Calculated properties

Ti5RuFe4 (space group P4/mmm), +2.4% uniaxial strain along [110], other dimensions held | SCAN | density of states within about 0.2 eV of the Fermi level 0.192 states/eV per atom
Rh8Au intermetallic (space group I4/mmm, tetragonal) | GGA-PBEsol | density of states within about 0.2 eV of the Fermi level 1.552 states/eV per atom
Ag5Sn2 intermetallic (space group P-1, triclinic), -1.6% biaxial strain in the (010) plane | r²SCAN | density of states within about 0.2 eV of the Fermi level 0.310 states/eV per atom | energy relative to the unstrained cell 2.510 meV/atom | mean in-plane stress, positive in tension -1.018 GPa
MnPt3Ni4 intermetallic (space group P4/mmm, tetragonal), -1% biaxial strain in the (001) plane | HSE (remark: not the ground state) | density of states within about 0.2 eV of the Fermi level 0.357 states/eV per atom | spin polarisation near the Fermi level -38.68 % | largest spin moment on one atom 3.928 μB